- SrTaNO2 (Pmm2, #25): PET-MAD-S 1.6 (machine-learned potential) ΔE (vs. C2/m phase) 51.60 meV/atom
- InSn (Pm-3m, #221): PBE (remark: doubtful: it includes the strain energy of another functional's geometry) ΔE (vs. C2/m phase) 17.55 meV/atom
- TiO (P-6m2): PBE ΔE (vs. C2/m phase) 49.65 meV/atom
- BFO (R3c, #161): r2SCAN (remark: not the ground state; doubtful) ΔE (vs. C2/m phase) -14.00 meV/atom